- MgGa2GeP4 (Pmn21): DFT (r2SCAN) theoretical density 3.53 g/cc, energy relative to the most stable decomposition products 19 meV per atom, cohesive energy 3.55 eV per atom
- Sr2InAlO5 (strontium indium aluminum oxide) (Ima2): DFT (r2SCAN) theoretical density 5.17 g/cc, energy relative to the most stable decomposition products 12 meV per atom, cohesive energy 5.47 eV per atom
- Ga3BAs4 (I-42m): DFT (r2SCAN) theoretical density 5.35 g/cc, energy relative to the most stable decomposition products 81 meV per atom, cohesive energy 3.56 eV per atom
- Zr3TaC4 (zirconium tantalum carbide) (Cmmm): DFT (r2SCAN) theoretical density 8.35 g/cc, energy relative to the most stable decomposition products 1 meV per atom, cohesive energy 7.89 eV per atom, total DOS at the Fermi energy 0.19 per eV per atom
- AgGaTe2 (silver gallium telluride) (P-4m2): DFT (r2SCAN) theoretical density 5.85 g/cc, energy relative to the most stable decomposition products 32 meV per atom, cohesive energy 2.87 eV per atom [experiment: AgGaTe2 (I-42d): cohesive energy = 2.81 eV per atom (heat of atomization); AgGaTe2 (chalcopyrite, I-42d): density = 6.05 g/cm³ (X-ray)]
- Ge5As2Te8 (P-3m1): r2SCAN+rVV10 theoretical density 6.33 g/cc, energy relative to the most stable decomposition products 37 meV per atom, cohesive energy 3.11 eV per atom [experiment: density = 6.2 g/cm³ (trigonal, direct measurement)]
- Sr2Mn2O5 (Pbam): DFT (r2SCAN) theoretical density 5.41 g/cc, energy relative to the most stable decomposition products -27 meV per atom, cohesive energy 5.33 eV per atom
- Ni9Au2O13 (nickel gold oxide) (Pm): DFT (r2SCAN) theoretical density 7.65 g/cc, energy relative to the most stable decomposition products 30 meV per atom, cohesive energy 4.56 eV per atom, total DOS at the Fermi energy 0.19 per eV per atom